{"compound": "the gas-phase protolysis Ga(OH)F2 + H2O → Ga(OH)2F + HF", "method": "collision-limit rate theory on PW6B95-D3(BJ)//ωB97X-D3(BJ)", "remark": "the same calculation in ωB97M-V missed its lab check on rates; no saddle was found, and the real rate may be far lower", "log10 of an upper bound on the rate constant in cm³ molecule⁻¹ s⁻¹ (100 °C, high-pressure limit)": -12.9, "log10 of an upper bound on the rate constant in cm³ molecule⁻¹ s⁻¹ (200 °C, high-pressure limit)": -12.2, "log10 of an upper bound on the rate constant in cm³ molecule⁻¹ s⁻¹ (300 °C, high-pressure limit)": -11.8, "log10 of an upper bound on the rate constant in cm³ molecule⁻¹ s⁻¹ (400 °C, high-pressure limit)": -11.4}
{"compound": "wurtzite GaN", "space_group": "P63mc", "system": "Li on Ga's site next to O on N's site, charge 0, spin 1/2, about Cs symmetry, nucleus: Ga with 4 N at 1.93 to 1.95 Å, 1.94 Å from the atom with the most spin", "method": "hybrid DFT (HSE06)", "remark": "the isotropic part lacks core polarization", "isotropic ⁶⁹Ga hyperfine coupling a [MHz]": -99.0, "axial ⁶⁹Ga hyperfine coupling b (A∥ = a + 2b) [MHz]": -1.00}
{"compound": "surface step NiCl2* → NiCl* + Cl* on the Ni termination of δ-Ni2Si(100) (cell axes b < a < c) covered beforehand with 3.8 N(CH3)2 per nm²", "system": "1.05 nm² cell", "method": "harmonic transition-state theory on rev-vdW-DF2", "remark": "this method missed its lab check on clean surfaces' barriers; the layer rearranges into a higher form than its reference, and a lower one may exist; the surface itself rearranges", "log10 of the backward rate constant in s⁻¹ (300 °C, per site at unit coverages)": 8.9}
{"compound": "otherwise clean GaAs(110)", "system": "reaction Ga(C2H5)2* → GaC2H5* + H* + C2H4(g) (β-hydride elimination; the group's β H atom goes to a surface Ga atom that is three or more bonds from its site) at two bonded surface atoms (Ga-H and As-Ga(C2H5)2), 1.35 nm² cell", "method": "HSE06-D3(BJ)//r²SCAN+rVV10", "remark": "not checked against measurements", "activation barrier [eV]": 1.46, "reverse barrier (from the adsorbed products) [eV]": 0.54, "overall barrier (largest rise from any state to a later one, desorption included) [eV]": 1.57}
{"compound": "amorphous SiO2 surface with OH at an areal density of 4.1 nm⁻²", "system": "C atom (in a molecule with no bond to the surface; bonded to H and 2 C; one of 5 alike) of intact adsorbed PhSH, coverage 0.69 per nm²", "method": "HSE06 ΔSCF on r²SCAN+rVV10 geometries", "remark": "not checked against measurements; one small patch, and a learned potential made the glass; the surface is metastable, as it has a lower form", "core-level C 1s binding-energy shift (relative to C bonded to H and 2 C in gaseous PhSH, a mean over 5 such atoms) [eV]": -0.66}
{"compound": "amorphous GeSe", "system": "reaction Ge-Se + NH3 → Ge-NH2 + H-Se of one molecule with one Ge-Se bond, at one 2.43 Å bond picked for a low transition state, with the attacked Ge bonded to 2 Se and 2 Ge, and the leaving Se to 2 Ge at an angle of 94° to the bond", "method": "PBE0-D3(BJ) on r²SCAN+rVV10 geometries", "remark": "a learned potential made the glass; the highest of 2 saddles", "calculated gap of the cell at Γ (at the transition state) [eV]": 1.77}
{"compound": "Si dangling bond with three Si back-bonds in the near-interface region of Si(001) covered by HfO2", "system": "0.7 Å into the Si from interface 2, the lower (001) face of Si against HfO2, total charge 0, reaction: Si-H + H′2 → Si-H′ + HH′", "method": "hybrid DFT (HSE06)", "remark": "one path at one site in one model; this method missed its lab check", "energy of the initial state relative to the neutral passivated site alone and H2 in the gas [eV]": 0.12, "energy of the transition state relative to the neutral passivated site alone and H2 in the gas [eV]": 1.87, "energy of the final state relative to the neutral passivated site alone and H2 in the gas [eV]": 0.45}
{"compound": "the reaction H2O* → OH* + H* on Si-terminated IrSi(011) (axes b < a < c) precovered with 5.1 OH per nm²", "system": "1.57 nm² cell", "method": "r²SCAN+rVV10//rev-vdW-DF2", "remark": "not checked against measurements; the layer rearranges into a higher form than its reference, and a lower one may exist", "reaction energy (each species adsorbed separately) [eV]": -0.11}
{"compound": "MgZn7Se8", "space_group": "F-43m, #216", "system": "point defect Fe_Zn, an ordered alloy, on the 24g site with 4 Se neighbours at a mean 2.46 Å, in the growth that favours it most, with chemical potentials relative to the elements of 0 eV for Fe and -0.87 eV for Zn", "method": "r²SCAN with HSE06 band edges", "remark": "not checked against measurements", "formation energy with Fermi level at valence band top (charge +1) [eV]": -0.52, "formation energy with Fermi level at valence band top (charge 0) [eV]": 0.31, "formation energy with Fermi level at valence band top (charge -1) [eV]": 2.85, "formation energy with Fermi level in mid gap [eV]": 0.31}
{"compound": "MoC", "space_group": "P-6m2", "system": "Ti on Mo's site", "method": "RPBE on r²SCAN geometries", "remark": "not checked against measurements", "solution energy (against bulk Ti and bulk Mo) [eV]": 0.07}
{"compound": "SiO2 on the polar faces of 4H-SiC (model 4)", "system": "C atom (bonded to 1 H at 1.08 Å and 2 C at 1.27 to 1.52 Å; 1.1 Å from the defect's centre; 0.3 Å into the 4H-SiC from the interface at the Si face (0001) of 4H-SiC) at a regular C-C bond with added O (charge +2; 0.9 Å into the 4H-SiC from the interface at the Si face (0001) of 4H-SiC) in a stack", "method": "HSE06 ΔSCF", "remark": "atoms' shifts narrowly missed their lab check; one small model of the interface; atoms move off their sites; the passivant doesn't stay bonded at the defect; a bond of the stack has broken; the named bond stays whole, and another breaks", "core-level C 1s binding-energy shift (relative to the same atom without the defect) [eV]": 2.20}
{"compound": "Ru(0001) (clean surface)", "system": "C atom (bonded to N and 3 C) of intact adsorbed Ta(NtBu)(NEt2)3, coverage 0.63 per nm²", "method": "RPBE ΔSCF on r²SCAN+rVV10 geometries", "remark": "not checked against measurements", "core-level C 1s binding-energy shift (relative to C bonded to N and 3 C in gaseous Ta(NtBu)(NEt2)3, after adding the adsorbate-free surface's work function) [eV]": 0.15}
{"compound": "C54-TiSi2(131), Si/Ti termination, with N in a subsurface interstitial site", "system": "axes a < b < c, the most weakly bound atom of an adsorbed layer of 9.5 N atoms/nm² (7 per cell), with the others left on the surface, most stable site 2.15 to 4.3 Å deep", "method": "BEEF-vdW on rescaled rev-vdW-DF2 geometries", "remark": "the same calculation in rev-vdW-DF2 missed its lab check on pure metals; the layer reconstructs the surface, and other reconstructions may be lower", "energy relative to N on the surface [eV]": 1.73}
{"compound": "H2* → 2 H* on Si-terminated NiSi2(111) with 7.8 Cl atoms per nm² preadsorbed", "system": "1.15 nm² cell", "method": "rev-vdW-DF2", "remark": "a stray imaginary mode, so a lower structure may lie near; DFT didn't follow the whole path", "H-H distance in the transition state (breaking bond) [Å]": 0.77, "magnitude of the transition state's imaginary frequency (rigid slab) [cm-1]": 339, "net Bader charge on the adsorbate in the transition state [e]": 0.01, "zero-point correction to the forward barrier [eV]": 0.04}
{"compound": "amorphous SiC:H dielectric whose H atomic fraction is 42% (represented by Si40C44H60)", "system": "reaction Si-CH3 + HBr → Si-Br + CH4 of one molecule with one Si-CH3 bond, at one 1.88 Å bond picked for a low transition state, with the attacked Si bonded to 4 C, and the leaving C to 3 H and 1 Si at angles of 106°, 108° and 120° to the bond", "method": "r²SCAN+rVV10", "remark": "barely checked against measurements; the glass is a bond-switching model; probably about 0.2 eV too low, to judge by coupled cluster on molecules", "transition-state energy (relative to the free gas and the empty glass) [eV]": 1.28, "activation barrier (from the molecule's lowest state beside the bond) [eV]": 0.70}
{"compound": "loss of one H atom from adsorbed CH3CH2I to the Mo(110) surface, leaving CH2CH2I* and H*, at a CH2CHCHCH2 precoverage of 1.8 per nm²", "system": "1.12 nm² cell", "method": "harmonic transition-state theory on optB88-vdW//rev-vdW-DF2", "remark": "the same calculation in rev-vdW-DF2 missed its lab check on clean surfaces' barriers; the layer has a lower arrangement that the search missed; any barrier to entering the layer is left out; the saddle is mainly another motion than the bond's breaking; further bonds break past the saddle", "log10 of the reaction probability per collision from the gas (300 °C, if the layer doesn't block it)": 0.0}
{"compound": "amorphous indium gallium oxide with an atomic In:Ga ratio of 1:5", "system": "O atom (bonded to 1 In and 2 Ga; 3.97 Å from the defect) at interstitial H (charge +1; as a hydroxyl; nearest metals Ga at 2.4 Å, Ga at 2.5 Å, In at 2.5 Å, Ga at 2.7 Å and Ga at 3.3 Å)", "method": "LAK on r²SCAN geometries", "remark": "such values missed their lab check; a learned potential made the glass", "quadrupole coupling C_Q of ¹⁷O [MHz]": 5.63}
{"compound": "fluorinated monoclinic HfO2(-111), with 18.3 F per nm²", "system": "reaction Hf* + 4 F* + H2O(g) → Hf vacancy + HfF3(OH)(g) + HF(g) at a top Hf atom (originally bonded to 6 F; already out on the surface, 6.3 Å from its lattice site), in a rebuilt form of the surface, 1.31 nm² cell", "method": "rev-vdW-DF2//r²SCAN+rVV10", "remark": "r2SCAN+rVV10 missed its lab check on which materials etch; the surface has many rebuilt forms, and lower ones may exist; the surface is metastable, as it has a lower form", "overall reaction energy per atom removed [eV]": 2.49}
{"compound": "ZrAl3", "space_group": "I4/mmm, #139", "system": "D023 structure, in tension along [100], other stresses relaxed", "method": "DFT (r2SCAN)", "remark": "past the first instability in r2SCAN", "transverse strain (along [010], at 12.5% tensile strain) [%]": -2.8, "transverse strain (along [010], at 15% tensile strain) [%]": -3.3, "transverse strain (along [010], at 17.5% tensile strain) [%]": -3.8, "transverse strain (along [010], at 20% tensile strain) [%]": -4.6, "transverse strain (along [010], at 21.2% tensile strain) [%]": -5.4}
{"compound": "palladium in place of an iridium atom in amorphous Ir45Ta55", "system": "mean over sites", "method": "RPBE on r²SCAN geometries", "remark": "not checked against measurements; a learned potential made the glass; only 2 sites gave a value", "substitution energy (against bulk Pd and bulk Ir) [eV]": 0.52}
{"compound": "unmodified copper (100)", "system": "ordered monolayer of the sulfonic acid C4H10O3S (R-SO3H → RSO3* + ½ H2, R = butyl), 5.26 molecules per nm², 2 per cell", "method": "optB88-vdW on rev-vdW-DF2 geometries", "remark": "not checked against measurements", "reaction energy per molecule (from the uncoated surface and the gas, negative if favourable) [eV]": -1.77}
{"compound": "W on Ga's site with added H near the interface of amorphous Al2O3 on β-Ga2O3(-201)", "system": "7.0 Å into the β-Ga2O3 from interface 1", "method": "HISS", "remark": "one site in one model; shallow levels aren't counted; the passivant doesn't stay bonded at the defect; its depth differs with its charge", "stable charge with the Fermi level at the VBM of β-Ga2O3 [e]": 4, "stable charge with the Fermi level at the CBM of β-Ga2O3 [e]": 0.00}
{"compound": "BN", "space_group": "F-43m", "system": "Be on B's site, charge -1, atom: B with 4 N at 1.52 to 1.58 Å, 2.5 Å from the defect", "method": "DFT (r2SCAN)", "Bader charge of B (ground state) [e]": 2.20, "change in the Bader charge of B (from the perfect crystal) [e]": 0.01}
{"compound": "heavily carbon-doped AlSb (F-43m, 1.1×10²¹ dopant atoms/cm³ on 6.25% of the antimony sites)", "system": "periodic array of neutral dopants, at the undoped r2SCAN+rVV10 lattice, no spin-orbit coupling", "method": "LAK on r²SCAN geometries", "remark": "not checked against measurements", "energy of the conduction valley at L relative to the band edge (undoped host) [eV]": 0.216, "energy of the conduction valley at Γ relative to the band edge (undoped host) [eV]": 0.705}